With hybrid DFT (HSE06), we obtain for a Be(Si)-Be(Si) pair in 4H-SiC [P6₃mc, no. 186] (4H polytype, charge -1, spin 1/2, on the hexagonal site of Si and the hexagonal site of Si, about C1 symmetry, nucleus: Si with 4 C at 1.86 to 1.90 Å, 1.86 Å from the atom with the most spin) (remark: the isotropic part lacks core polarization) a ²⁹Si a_iso of 25.3 MHz and an anisotropic ²⁹Si hyperfine constant b (A∥ = a + 2b) of 0.83 MHz. Calculations on an Au(Si)-Liᵢ pair in Si (charge +1, spin 3/2, about C3v symmetry, nucleus: Si with 4 Si at 2.34 to 2.40 Å and 1 Li at 2.45 Å, 4.02 Å from the atom with the most spin, mean of 3 alike) with r2SCAN on HSE06 geometries (remark: the ground state is unsure; the isotropic part lacks core polarization) yield a ²⁹Si a_iso of -3.43 MHz and an anisotropic ²⁹Si hyperfine constant b (A∥ = a + 2b) of -1.65 MHz.